Calculated properties

We ran HSE12s on the $\mathrm{Te_{Mg}}$ defect in orthorhombic magnesium metasilicate perovskite (1 of 8 replaced) and found that its calculated widest gap near the Fermi level is 3.430 eV and its calculated gap between filled and empty levels is 3.430 eV. Experiment gives undoped MgSiO3 (enstatite, Pbca) a band gap of 8.8 eV (300 K, normal-incidence specular reflectance).
We ran mBEEF on a neutral S vacancy in Sc2TeS (space group R3m) (28-atom cell) and found that its density of states within about 0.4 eV of the Fermi level is 0.466 states/eV per atom.
We ran HSE on a (1 0 0)-oriented orthorhombic strontium trisulfide surface (space group Aea2, no. 41) (6.7 Å thick film) and found that its electron affinity is 3.1 eV.
We ran r²SCAN on Sn substituting for Ge in Ca2GeS4 (space group Ama2) (1 in 4) and found that its lattice constant a is 9.602 Å, its lattice constant b is 9.974 Å, its lattice constant c is 6.915 Å, its mean distance from the doped site to its 4 nearest neighbours is 2.388 Å and its change in volume per atom is 1.652 %.